DFT results

r2SCAN meta-GGA gives Pt2EuSrP2 (space group P-3m1, #164) a maximum atomic magnetic moment μ$_{max}$ of 6.65 Bohr magnetons, a magnetization of 0.59 T, an abs(P(E$_F$)) of 64 % and a lowest energy among non-FM spin configurations, referenced to FM of 1 meV per magnetic atom.
r2SCAN meta-GGA predicts that Gd4Ag9In3 (space group I4/mmm) has a maximum atomic magnetic moment μ$_{max}$ of 7.16 Bohr magnetons, a magnetization of 0.00 T, an abs(P(E$_F$)) of 0.0 % and a lowest energy among non-FM spin configurations, referenced to FM of -12 meV per magnetic atom.